Calculated properties

Within r2SCAN+rVV10 with HSE06 band edges, GdGaO₃ (001) (Pnma) on top of Si₃Ge (112) (P4̄m2) [diamond structure (110)] (remark: 4f levels left out) is found to have a VBO (film − the substrate) of -3.97 eV and a CBO (film − the substrate) of 1.03 eV.